Computed values

Within r²SCAN, Au8ZnAl2 in P-1 is found to have a d_NN(Au–Al) of 2.55 angstrom and a d_NN(Au–Zn) of 2.70 angstrom.

Ti4FeCo in Cmmm was studied in r²SCAN, where its d_NN(Ti–Fe) equals 2.57 angstrom and its d_NN(Ti–Co) equals 2.58 angstrom.

Y2Au2Al3 in C2/m was studied in r²SCAN, where its d_NN(Au–Al) equals 2.62 angstrom, its nearest-neighbour spacing d(Al–Al) equals 2.67 angstrom and its d_NN(Y–Au) equals 3.07 angstrom.

Within r²SCAN, FeZr4Se8 in C2/m is found to have a d_NN(Fe–Se) of 2.64 angstrom and a d_NN(Zr–Se) of 2.67 angstrom.

Within r²SCAN, WRh4Pt7 in P-1 is found to have a nearest-neighbour spacing d(Pt–Pt) of 2.71 angstrom, a d_NN(Rh–Pt) of 2.71 angstrom and a d_NN(W–Pt) of 2.71 angstrom.

TlCu2F8 in I422 was studied in r²SCAN, where its d_NN(Cu–F) equals 1.82 angstrom and its d_NN(Tl–F) equals 2.26 angstrom.

Within r2SCAN+U, Mn3V(PO4)6 in R3 is found to have a d_NN(P–O) of 1.52 angstrom, a d_NN(V–O) of 1.83 angstrom and a d_NN(Mn–O) of 1.86 angstrom.

Cu8Au2Ga in P-1 was studied in r²SCAN, where its nearest-neighbour spacing d(Cu–Cu) equals 2.51 angstrom, its d_NN(Cu–Ga) equals 2.57 angstrom and its d_NN(Cu–Au) equals 2.62 angstrom.

Within r²SCAN, Zr2Ru5InB2 in P4/mbm is found to have a d_NN(Ru–B) of 2.19 angstrom, a d_NN(Ru–In) of 2.71 angstrom and a d_NN(Zr–B) of 2.71 angstrom.

LiLaCl4 in I41/a was studied in r2SCAN+rVV10, where its d_NN(Li–Cl) equals 2.37 angstrom and its d_NN(La–Cl) equals 2.87 angstrom.

SrAu12Al6 in R-3m was studied in r²SCAN, where its d_NN(Au–Al) equals 2.61 angstrom and its d_NN(Sr–Au) equals 3.20 angstrom.

LaYAg in Cmcm was studied in r²SCAN, where its d_NN(Y–Ag) equals 3.01 angstrom and its d_NN(La–Ag) equals 3.34 angstrom.